DFT results

DFT-HSE06 run on monoclinic ordered Cs1.5Rb0.5CuAs (Pm), substitutional barium on the rubidium site, 1 of 4 replaced (remark: doubtful: it includes the strain energy of another functional's geometry) finished: substitution energy = 0.26 eV
PET-MAD-S 1.6 (machine-learned potential) run on monoclinic Y4InS2 (P21/m), substitutional gallium on the indium site, 1 of 4 replaced finished: substitution energy = -0.12 eV
vdW-DF2 run on cubic LaRhSi (P213), substitutional tin on the silicon site, 1 of 8 replaced (remark: doubtful: it includes the strain energy of another functional's geometry) finished: substitution energy = 0.73 eV
DFT (LDA) run on rocksalt zinc oxide, substitutional ruthenium on the zinc site, 1 of 27 replaced (remark: doubtful: it includes the strain energy of another functional's geometry) finished: substitution energy = 3.33 eV